reaction Ru(PhEt)(chd)* → Ru(chd)* + PhEt* on Ru(10-15) precovered with 5.9 O per nm², 1.69 nm² cell, PhEt: ethylbenzene, chd: 1,3-cyclohexadiene by RPBE//rev-vdW-DF2 (remark: the layer rearranges into a higher form than its reference, and a lower one may exist; the search may have missed a lower arrangement of the layer; the top lies below the separated reactants or products) -> E_TS − E(gas-phase reactant) -0.09 eV
reaction Mo((CH3)3CN)2(N(CH3)2)2* → Mo(CH3C(CH2)(CH3)N)((CH3)3CN)(N(CH3)2)2* + H* on Mo(321) precovered with 1.8 (CH3)3CN per nm², supercell area of 1.67 nm² by optB88-vdW//rev-vdW-DF2 (remark: the same calculation in rev-vdW-DF2 missed its lab check on clean surfaces' barriers) -> E_TS − E(gas-phase reactant) -3.19 eV, change in apparent activation energy relative to the clean surface, both measured from the gas phase 0.86 eV